- a-InGaZnO4 (low density, 5.53 g/cc), O atom (bonded to 1 Ga and 3 Zn; 2.73 Å from the defect) at an O vacancy holding two H (charge 0; as two H on metals; the missing O was bonded to 1 In, 1 Ga and 1 Zn; nearest metals Zn at 2.6 Å, In at 2.6 Å, Ga at 2.7 Å, Zn at 2.9 Å and Zn at 3.2 Å): LAK on r2SCAN geometries (remark: such values missed their lab check; a learned potential made the glass) ¹⁷O C_Q -1.93 MHz